First-principles data

HSE06+D3 gives MnSc₂CrN₄ (manganese scandium chromium nitride) in C2 a formation energy of -1.42 eV/atom.
rev-vdW-DF2 predicts that Ti₂AgH₂ (titanium silver hydride) in I4/mmm has a formation energy of -0.26 eV/atom.
r²SCAN+rVV10 predicts that Be24B4C11 in Imm2 has a formation energy of -0.23 eV/atom.
PBEsol gives TlCu₂VO₄ (thallium copper vanadium oxide) in P4̄2₁c a formation energy of -1.34 eV/atom.
PBE predicts that HfSe₂ (hafnium selenide) in P6₃mc has a formation energy of -1.34 eV/atom.
PBE predicts that the Th-Pb compound ThPb in P2₁3 has a formation energy of -0.17 eV/atom.
PBE predicts that GaAlO₃ (gallium aluminum oxide) in R3̄ has a formation energy of -2.38 eV/atom.
r²SCAN+rVV10 predicts that BeHF in C2 has a formation energy of -1.78 eV/atom.
r2SCAN gives IrGe3 in Im-3 a formation energy of 0.07 eV/atom.
PBE gives CsSbCl₆ in C2/c a formation energy of -1.13 eV/atom.
PBE gives LiBF₄ in P4̄3m a formation energy of -2.89 eV/atom. Measurements on LiBF4 (P3121) find a formation enthalpy of -1838.4 kJ/mol (298 K).
r2SCAN predicts that Li₂AgF₄ (lithium silver fluoride) in P2₁/c has a formation energy of -2.32 eV/atom.
PBE gives YWB₂ (yttrium tungsten boride) in Pnma a formation energy of -0.42 eV/atom.
r2SCAN predicts that Cs₂ThI₃Cl₃ in Pmn2₁ has a formation energy of -2.07 eV/atom.
r2SCAN predicts that Y₂Th₄O₁₁ (yttrium thorium oxide) in Cm has a formation energy of -4.04 eV/atom.
r2SCAN predicts that Lu2Pt2Pb in P42/mnm has a formation energy of -1.11 eV/atom.
rev-vdW-DF2 gives NaAsSe₂ in Cc a formation energy of -0.54 eV/atom.
optB86b-vdW gives SbCl₅·H₂O in P1 a formation energy of -0.81 eV/atom.
r²SCAN+rVV10 predicts that Sc(IO3)3 in R-3 has a formation energy of -1.06 eV/atom.
r2SCAN gives VO(OH)₂ in C2/c a formation energy of -1.83 eV/atom.
r²SCAN+rVV10 predicts that Cs4SnF6 in Imm2 has a formation energy of -2.79 eV/atom.
r2SCAN predicts that the K-Lu-Mg-Pb compound KLuMg₂Pb₂ in P4/nmm has a formation energy of -0.33 eV/atom.
PBE gives the Cr-Sn compound CrSn₂ in C2/c (without spin polarization) a formation energy of 0.15 eV/atom.
r2SCAN gives BaFe₃O₆ (barium iron oxide) in C2/m a formation energy of -1.86 eV/atom.